{"formula": "monoclinic La₄Rh₄InPb", "sg": "C2/m", "xc": "GGA-PBEsol", "formation enthalpy [eV atom⁻¹]": -0.66}
{"formula": "triclinic Co₂Cu₂In₂BiSb", "sg": "P1", "case": "P1 ordering, 67% unlike pairs", "xc": "SevenNet-l3i5 (machine-learned potential)", "formation enthalpy [eV atom⁻¹]": 0.06}
{"formula": "monoclinic Pt₄CoCu₅", "sg": "C2/m", "xc": "LDA", "remark": "doubtful: it includes the strain energy of another functional's geometry", "formation enthalpy [eV atom⁻¹]": -0.03}
{"formula": "orthorhombic PbHg₂STe₂", "sg": "Imm2", "xc": "mBEEF", "remark": "doubtful: it includes the strain energy of another functional's geometry", "formation enthalpy [eV atom⁻¹]": -0.23}